{"compound": "PtHf2S6", "space_group": "P-3m1", "system": "+2% uniaxial strain along [11-20], other dimensions held", "method": "rVV10", "remark": "without LO-TO splitting", "highest phonon wavenumber at q = 0 (without LO–TO splitting) [cm^-1]": 317}
{"compound": "Co4N", "space_group": "Pm-3m", "system": "+1% uniaxial strain along [111]", "method": "PET-OMat-S (machine-learned potential)", "remark": "without LO-TO splitting", "highest phonon wavenumber at q = 0 (without LO–TO splitting) [cm^-1]": 625}
{"compound": "Al3InAsSb3", "space_group": "Cm", "system": "+3% biaxial strain in the (001) plane, other dimensions held", "method": "PBEsol", "remark": "without LO-TO splitting", "highest phonon wavenumber at q = 0 (without LO–TO splitting) [cm^-1]": 310}
{"compound": "GeSn9", "space_group": "R3m", "system": "+1.5% biaxial strain in the (0001) plane", "method": "r2SCAN", "remark": "without LO-TO splitting", "highest phonon wavenumber at q = 0 (without LO–TO splitting) [cm^-1]": 212}
{"compound": "Ga2NAs", "space_group": "P-4m2", "method": "r2SCAN", "remark": "without LO-TO splitting", "highest phonon wavenumber at q = 0 (without LO–TO splitting) [cm^-1]": 519}
{"compound": "Zr2Ir3Cd2", "space_group": "R-3m", "system": "-1.2% uniaxial strain along [1-100]", "method": "PET-OMat-S (machine-learned potential)", "remark": "without LO-TO splitting", "highest phonon wavenumber at q = 0 (without LO–TO splitting) [cm^-1]": 198}
{"compound": "SnHf2S2Se4", "space_group": "P3m1", "system": "-1.5% biaxial strain in the (0001) plane", "method": "r2SCAN+D3(BJ)", "remark": "without LO-TO splitting", "highest phonon wavenumber at q = 0 (without LO–TO splitting) [cm^-1]": 341}
{"compound": "LiRbTeO4", "space_group": "I-4", "method": "r2SCAN", "remark": "without LO-TO splitting", "highest phonon wavenumber at q = 0 (without LO–TO splitting) [cm^-1]": 804}
{"compound": "Nb3LiO8", "space_group": "Cm", "system": "at 2 GPa", "method": "PBEsol", "remark": "without LO-TO splitting", "highest phonon wavenumber at q = 0 (without LO–TO splitting) [cm^-1]": 957}
{"compound": "NaGeNO", "space_group": "Pmmn", "method": "HSE06", "remark": "without LO-TO splitting", "highest phonon wavenumber at q = 0 (without LO–TO splitting) [cm^-1]": 713}
{"compound": "Mg2SeTe", "space_group": "P4/mmm", "method": "vdW-DF2", "remark": "without LO-TO splitting", "highest phonon wavenumber at q = 0 (without LO–TO splitting) [cm^-1]": 226}
{"compound": "Pb4AsI5", "space_group": "C2/m", "method": "PET-OMat-S (machine-learned potential)", "remark": "without LO-TO splitting", "highest phonon wavenumber at q = 0 (without LO–TO splitting) [cm^-1]": 141}